Simulation summary

Calculations on Pd3Pt2NiSi3 (palladium platinum nickel silicide) [Pm, no. 6] with revTPSS yield a density of electronic states g(E) within roughly 0.4 eV on either side of the Fermi level of 0.239 states/eV per atom.
With rev-vdW-DF2, we obtain for a neutral vacancy on the Mo sublattice (VMo) (next to 6 Te) in Mo2SeTe3 [P3m1, no. 156] (supercell size: 24 atoms, reference: pure elements) a formation enthalpy of 2.9 eV.
With DFT (PBEsol), we obtain for a neutral N interstitial (N_i) in cubic zirconium carbide (32-atom supercell) a density of electronic states g(E) within roughly 0.4 eV on either side of the Fermi level of 0.235 states/eV per atom.
With rev-vdW-DF2, we obtain for a 2D form of CrPI [R3m, no. 160] (4 ML) an average nearest-neighbor distance of 2.502 angstrom, a thickness between the outermost atoms of 21.57 angstrom and a mean interlayer distance of 6.163 angstrom.